Calculated properties

Formula	Symmetry	Functional	Result
LaNiN3	Cmmm, #65	r2SCAN meta-GGA	mean Bader basin volume V_Bader of La 18.6 Å^3; mean Bader basin volume V_Bader of Ni 12.2 Å^3; mean Bader basin volume V_Bader of N 11.5 Å^3
La3IrSn3Ge2	P-62m, #189	r2SCAN meta-GGA	mean Bader basin volume V_Bader of La 23.4 Å^3; mean Bader basin volume V_Bader of Ir 24.9 Å^3; mean Bader basin volume V_Bader of Sn 25.6 Å^3; mean Bader basin volume V_Bader of Ge 27.5 Å^3
NaLi6TaO6	R-3m	r2SCAN meta-GGA	mean Bader basin volume V_Bader of Na 9.9 Å^3; mean Bader basin volume V_Bader of Li 2.8 Å^3; mean Bader basin volume V_Bader of Ta 9.0 Å^3; mean Bader basin volume V_Bader of O 16.7 Å^3
MnZr6Cl15	Im-3m	r²SCAN+rVV10	mean Bader basin volume V_Bader of Mn 20.0 Å^3; mean Bader basin volume V_Bader of Zr 13.2 Å^3; mean Bader basin volume V_Bader of Cl 28.6 Å^3